Compound & Space group & System & Method & Remark & Highest-frequency Γ mode without LO–TO splitting [cm-1] \\
\hline
Au2Ga2SeTe3 & C2 & - & PET-OMat-S (machine-learned potential) & without LO-TO splitting & 198 \\
TiMn$_2$Ga & Fm$\bar{3}$m & (001) in-plane biaxial strain of +2.4% & MACE-MPA-0 (machine-learned potential) & without LO-TO splitting & 237 \\
CeNI & P4/nmm & - & vdW-DF2 & without LO-TO splitting & 491 \\
YTi$_2$N$_3$ & I4/mmm & - & HSE06 hybrid DFT & without LO-TO splitting & 610 \\
Sn$_2$Si$_2$CGe$_3$ & Amm2 & uniaxial [001] strain of -3% & HSE06 hybrid DFT & without LO-TO splitting & 554 \\
HfSeTe & P3m1 & +3.6% axial strain along [11$\bar{2}$0] at fixed cross-section & r2SCAN+D3(BJ) & without LO-TO splitting & 206 \\
ZnCd$_4$SeTe$_4$ & Imm2 & - & PET-OMat-S (machine-learned potential) & without LO-TO splitting & 175 \\
SrCa4CdSe6 & C2/m & -3.6% biaxial strain in the (010) plane, other dimensions held & DFT (PBEsol) & without LO-TO splitting & 253 \\